Computed values

compound & space group & method & average volume per atom [Å³/atom] \\
\hline
MgYAlSi$_{2}$ & P3m1 & DFT-r2SCAN & 21.3 \\